Calculated properties

CH2C(C)C(C)CH2O* dissociation to CH2C(C)C(C)CH2* + O* at the (0001) surface of ruthenium was studied in RPBE//rev-vdW-DF2 (remark: not checked against measurements), where its energy change of the surface reaction, each species adsorbed on its own equals -1.18 eV.
Within r2SCAN+rVV10, the reaction In-O + H2O → In-OH + H-O of one molecule with one In-O bond in amorphous InGaZnO4 (at one 2.27 Å bond picked as typical, with the attacked In bonded to 6 O, and the leaving O to 2 Ga, 1 Zn and 1 In at angles of 95°, 96° and 96° to the bond) (remark: not checked against measurements; a learned potential made the glass; other bonds change too; the search is unsure in glasses with a metal) is found to have an energy of the pre-reaction complex relative to the gas-phase molecule and the bare glass of 0.17 eV.
HfCl4 adsorbed on a full inhibitor layer of butylphosphonic acid (bound by BuPO3H2 + OH* → PC4H10O3* + H2O; 4.5 per nm²), less one molecule per cell, on monoclinic ZrO2(-111), hydroxylated (4.5 bridging OH per nm²) (A = 1.33 nm² per cell) was studied in transition-state theory on optB88-vdW//r2SCAN+rVV10 (remark: not checked against measurements; a better pose may have been missed; the reference layer relaxed to a lower form; with estimated vibrations), where its decadic logarithm of the molecular desorption rate constant in s⁻¹ at 150 °C equals 9.3, its decadic logarithm of the molecular desorption rate constant in s⁻¹ at 250 °C equals 10.7 and its decadic logarithm of the molecular desorption rate constant in s⁻¹ at 350 °C equals 11.6.
Within rev-vdW-DF2 on r2SCAN+rVV10 geometries, a single HCl molecule on freestanding monolayer h-BN with a pore formed by removing one N atom and its three neighbors and replacing the 6 edge atoms with O (remark: r2SCAN+rVV10 missed its lab check on the few such cases measured; partly strain, at r2SCAN+rVV10's lattice constant) is found to have a ΔE (free gas → permeation TS) of 1.61 eV and an energy difference between the permeation transition state and the physisorbed state of 1.96 eV.
the dipolar dissociation (DD) channel e⁻ + SiHClBr2 → Br⁻ + [SiHClBr]⁺ + e⁻ (gas phase) was studied in PBE0-D3(BJ)//ωB97X-D3(BJ) (remark: not checked against measurements), where its thermochemical threshold at 0 K equals 8.39 eV.
Within RPBE//r2SCAN+rVV10, the reaction H(g) → H(surface) on originally adsorbate-free Si(100) with buckled dimer rows in p(2×2) order, with 5.1 H nm⁻² added by adsorption (surface area of 1.18 nm² per cell) (remark: r2SCAN+rVV10 missed its lab check on metals) is found to have an integral reaction energy at this coverage, averaged from zero coverage of -3.15 eV.
One H2O molecule in amorphous SiOCN with 11 at.% H (Si40O40N18C10H14 model) (at one cell's bottleneck, in a ring of 9 Si, 2 C, 2 N and 5 O atoms, centred 2.24 Å from the nearest atom of the undisturbed glass, closest contact O to H 2.26 Å) was studied in r2SCAN+rVV10 (remark: not checked against measurements; the glass is a bond-switching model; for the intact gas, which may also react with the glass), where its percolation barrier for permeation through the glass, measured from the free gas equals 0.03 eV, its diffusion barrier (highest point on the lowest-barrier path through the glass, relative to the lowest-energy site) equals 0.83 eV and its zero-point energy correction to the permeation barrier equals 0.08 eV.
Within transition-state theory on rev-vdW-DF2//r2SCAN+rVV10, (cyclopentadienyl)tris(dimethylamido)hafnium adsorbed on a full inhibitor layer of acetic acid (bound by AcOH + NH2* → C2H3O2* + NH3; 4.3 per nm²) on a-Si3N4 with 4.3 NH2/nm² and 4.3 NH/nm² (A = 1.16 nm² per cell) (remark: not checked against measurements; one patch of a glass that a learned potential made; the slab has a lower form; with estimated vibrations) is found to have an Ea(molecular desorption, 250 °C) in the Arrhenius rate law of 0.65 eV, a decadic logarithm of the molecular desorption rate constant in s⁻¹ at 150 °C of 11.3 and a decadic logarithm of the molecular desorption rate constant in s⁻¹ at 250 °C of 12.8.
the aqueous reaction SiH2(NH2)(NHSiH3) + H3PO4 → P(O)(OH)2(OSiH2NH2) + SiH3(NH2) (undissociated molecules at 1 mol/L in pure water, no explicit solvent) was studied in ωB97M-V/SMD//B3LYP-D4 (remark: checked against only a few measurements), where its reaction free energy at 25 °C equals -42.9 kJ mol⁻¹ and its ΔrE (electronic) equals -56.5 kJ mol⁻¹.
the gas-phase dissociation SnMe(NMe2)3 → Sn(NMe2)3 + CH3 was studied in r2SCAN-D4//ωB97X-D3(BJ) (remark: not checked against measurements), where its D_0 equals 2.18 eV.
Within r2SCAN+rVV10, Ba-substituted polar orthorhombic ZrO2 with Ba on 6.25% of cation sites and 3.12% of the O sites vacant to compensate it (film orientation (001), 0% biaxial strain, Zr30Ba2O62 simulation cell, one quasi-random structure) is found to have a V per cation of 34.55 Å3, a mean anion polar displacement (fluorite reference) of 0.296 angstrom and a (σxx + σyy)/2 with z along the plane normal, tensile positive of 0.0 GPa.
Within ωB97M-V/C-PCM//B3LYP-D4, the aqueous cleavage of the Si-O bond of SiF3-OSi(OH)3 (a cluster model of SiO2) by water (helped by H2SO4) (3 further explicit waters, etchant at 1 mol/L, its parts already together, associative path) (remark: this method missed its lab check; the vibrations don't confirm a saddle) is found to have a G_rel of the 4th TS (Si–O bond-breaking step, 25 °C, separated reactants as reference) of 48.5 kJ mol⁻¹.
the gas-phase reaction VEt4 → VEt3 + Et was studied in a collision-limit estimate on CCSD(T)//PBE0-D3(BJ) (remark: not checked against measurements), where its log₁₀ of the upper-bound high-pressure-limit rate coefficient in s⁻¹ at 200 °C equals -2.6, its log₁₀ of the upper-bound high-pressure-limit rate coefficient in s⁻¹ at 300 °C equals 1.3 and its log₁₀ of the upper-bound high-pressure-limit rate coefficient in s⁻¹ at 400 °C equals 4.1.
Within scalar-relativistic ωB97M-V, a pair of neutral Y and Cd atoms in vacuum (lowest-energy electronic solution found, head-on encounter, energy as ECM) (remark: not checked against measurements) is found to have a classical turning point at 1 eV of 2.498 angstrom, a classical turning point at 3 eV of 2.191 angstrom, a classical turning point at 10 eV of 1.822 angstrom, a classical turning point at 30 eV of 1.502 angstrom, a classical turning point at 100 eV of 1.181 angstrom and a classical turning point at 300 eV of 0.928 angstrom.
Within RPBE ΔSCF on r2SCAN+rVV10 geometries, a surface Mo atom (bonded to 10 Mo, and to O of the adsorbate; 0.1 Å above the adsorbate-free surface's top heavy atom; one of 4 alike) beside reacted Si(nPr)(OMe)3 (split into C5H13O2Si (on Mo) and CH3O (on Mo)) on bare Mo(110) slab (adsorbed at an areal density of 0.65/nm²) (remark: its lab check passed, but had no case like this; other products may be lower) is found to have a Mo 3d5/2 core-electron binding energy (CEBE) from EF on a scale anchored to one measured line of 227.77 eV and a binding energy offset of the molybdenum 3d5/2 photoemission peak from the substrate's own peak of -0.12 eV.
Within HSE06 on r2SCAN geometries, an O atom (bonded to 2 Ga and 1 Zn; 3.28 Å from the defect) at an O vacancy (charge +2; the missing O was bonded to 2 In and 2 Zn; nearest metals In at 2.0 Å, In at 2.2 Å, Zn at 2.7 Å, Zn at 3.2 Å and Zn at 3.7 Å) in amorphous In-Ga-Zn oxide (In:Ga:Zn = 1:3:2) (remark: such values missed their lab check; a learned potential made the glass) is found to have a ¹⁷O quadrupole coupling C_Q (eQV_zz/h) of 6.13 MHz.
baddeleyite-type (P21/c) ZrO2 with 12.5% Ta substitution and 3.12% charge-compensating vacancies, both as a share of cation sites (zero stress, one Zr27Ta4O64 special quasirandom structure (SQS)) was studied in r2SCAN+rVV10 (remark: not checked against measurements), where its one third of the trace of the optical dielectric tensor equals 4.93.
Within ωB97M-V//ωB97X-D3(BJ), the gas-phase dissociative ionization e⁻ + BiMe → Bi⁺ + CH3 + 2 e⁻ (remark: not checked against measurements; an atom's spin-orbit lowering may be too small) is found to have a thermochemical threshold at 0 K of 9.04 eV.
Within ωB97M-V with measured sublimation enthalpies and rev-vdW-DF2's formation energy of the solid, the reaction TiI4(g) + 8 SiH3Cl(g) → TiSi2(s) + 4 SiCl2(g) + 2 SiI2(g) + 12 H2(g) (remark: this method missed its lab check) is found to have a change in enthalpy on reaction, ΔH, at 298 K of 6.89 eV.
Ga-site Sb in ordered Ga0.125Al0.875N (Cm, no. 8) (ordered phase of the alloy) was studied in DD-RSH-CAM (remark: a further charge may be stable), where its most positive stable charge equals 2 e and its lower limit of the stable charge states equals -2 e.
Within LAK on r2SCAN geometries, an O atom (bonded to 2 In, 1 Ga and 1 Zn at 1.93 to 2.31 Å) in amorphous 3:1:2 indium-gallium-zinc oxide (defect-free, melt-quenched sample 1) (remark: such values missed their lab check; a learned potential made the glass; the sign means little, as η is near 1) is found to have a ¹⁷O quadrupole coupling C_Q (eQV_zz/h) of 4.23 MHz.
Within r2SCAN ΔSCF on r2SCAN+rVV10 geometries, a C atom (bonded to H and 2 C; one of 3 alike) of intact adsorbed pyridine on pristine p(2×2)-reconstructed Ge(100) with buckled dimers (adsorbed at an areal density of 0.78/nm²) (remark: not checked against measurements; less sure, as electrons probably drifted into a level that the hole pulls down) is found to have a core-level C 1s binding-energy shift (relative to C bonded to H and 2 C in gaseous pyridine, 1.39 and 1.39 Å from its heavy neighbours) of -0.37 eV and a final-state (screening) part of the C 1s shift (relative to C bonded to H and 2 C in gaseous pyridine, 1.39 and 1.39 Å from its heavy neighbours) of -2.06 eV.
a short-circuited TiN(111)/Hf0.5Zr0.5O2(001)/TiN(111) capacitor with a polar Pca2_1 film and Ti-terminated electrodes (8 cation planes thick, ordered alloy, rock-salt TiN strained to fit the film, abrupt single-domain model, polarization counted from cubic fluorite, with 1/2 O added for each outermost cation at its top interface, polarized toward the top interface, planes counted from the interface that the polarization points away from) was studied in r2SCAN+rVV10 (remark: not checked against measurements), where its plane-resolved DOS at E = EF in cation plane no. 7 equals 0.037 per eV per cation and its plane-resolved DOS at E = EF in cation plane no. 8 equals 0.15 per eV per cation.
the Ta adatom on Si/Ta-terminated C40 TaSi2(11-20) (ideal cut, lowest-energy termination) was studied in PBEsol (remark: the same calculation in r2SCAN missed its lab check on pure metals' adatoms; a lower path may exist; this ideal face wouldn't be stable in equilibrium), where its activation energy for migration along [001] equals 3.51 eV, its activation energy Q for [001] diffusion, formation plus migration, at exact stoichiometry and 300 °C equals 4.64 eV, its transition-state energy above the lowest-lying metastable state on the migration path along [001] equals 2.85 eV, its diffusion barrier Em perpendicular to [001] equals 2.86 eV, its activation energy Q for diffusion transverse to [001], formation plus migration, at exact stoichiometry and 300 °C equals 3.99 eV and its energy barrier for migration transverse to [001] from the lowest metastable minimum on the path equals 1.59 eV.
Within r2SCAN with semicore states, an O atom (bonded to 4 Ga at 1.88 to 2.30 Å) in In-Ga-O in the amorphous phase (In:Ga at. ratio 1:5) (defect-free, melt-quenched sample 1) (remark: such values missed their lab check; a learned potential made the glass) is found to have a ¹⁷O quadrupole coupling C_Q (eQV_zz/h) of -4.07 MHz.
the reactant complex of the gas-phase ligand exchange Si(CH3)3(N(CH3)2) + AlH3 → SiH(CH3)2(N(CH3)2) + AlH2(CH3) (S = 0) was studied in ωB97X-D3(BJ), where its entropy relative to the separated reactants at 298 K and 1 bar equals -171.0 J/(mol K), its internuclear distance R(N–Al) of the additional bond between the two reactant fragments equals 2.04 angstrom, its MBO(N–Al) for the additional bond between reactants 1 and 2 equals 0.51 and its Hirshfeld fragment charge (first reactant) equals 0.32 e.
Within ωB97X-D3(BJ), gaseous SiOBr⁻ (singlet, anion of: bromooxosilicon) is found to have a harmonic wavenumber of normal mode 1 of 3 in order of increasing frequency of 165 1/cm, a harmonic wavenumber of normal mode 2 of 3 in order of increasing frequency of 297 1/cm and a harmonic wavenumber of normal mode 3 of 3 in order of increasing frequency of 1176 1/cm.
AlCl3 adsorbed on amorphous Al2O3 with 7.2 OH per nm² (coverage 0.90 per nm², intact) was studied in r2SCAN+rVV10 (remark: not checked against measurements; one small patch, and a learned potential made the glass; the surface is metastable, as it has a lower form; a bond of the surface opens), where its adsorption energy per half Al2Cl6 molecule consumed, free Al2Cl6 as reference equals -2.05 eV.
An O atom (bonded to 3 In and 1 Zn; to 1 In, 1 Ga and 1 Zn without the defect; 3.36 Å from the defect) at interstitial H (charge -1; as a hydroxyl; nearest metals Ga at 2.4 Å, Zn at 2.6 Å, Ga at 2.6 Å, Ga at 2.6 Å and In at 2.9 Å) in amorphous 2:1:1 indium-gallium-zinc oxide was studied in HSE06 on r2SCAN geometries (remark: such values missed their lab check; a learned potential made the glass; the structure isn't a minimum in HSE06; metals trap two of the electrons, and in HSE06 such forms are almost never as stable as charge +1; includes a lasting rearrangement of the glass), where its ¹⁷O quadrupole coupling C_Q (eQV_zz/h) equals -0.84 MHz.
the aqueous cleavage of the Si-O bond of Si(OSiH3)2F-OSiH3 (a cluster model of SiO2) by HF with HCl (3 further explicit waters, etchant at 1 mol/L, its parts already together, associative path) was studied in LC-ωPBE-D3(BJ)/SMD//B3LYP-D4 (remark: this method missed its lab check; in ωB97M-V/SMD it lies below a neighboring minimum, so is no barrier from that side), where its free energy at 25 °C of the third activated complex (cleavage of the Si-O bond) with the separated reactants taken as zero equals 51.4 kJ mol⁻¹.
Within PBEsol on r2SCAN geometries, the model's only Ti atom bonded to two Al, one C, one Hf and one O in the electrode in a stack of amorphous HfO2 between Ti3AlC(001) electrodes (remark: atoms' shifts narrowly missed their lab check; one small model of the interface; the stack's own moments are left out) is found to have an initial-state Ti 2p binding energy minus its mean value inside the electrode of -0.12 eV.
The reaction Al* + 3 F* + NH3(g) → Al vacancy + AlF2(NH2)(g) + HF(g) at a top Al atom (originally bonded to 5 F) on alpha-AlF3 (01-12), 5-fold coordinated site (surface area of 1.92 nm² per cell) was studied in HSE06-D3(BJ)//r2SCAN+rVV10 (remark: r2SCAN+rVV10 missed its lab check on which materials etch), where its ΔE_overall per atom removed equals 6.03 eV.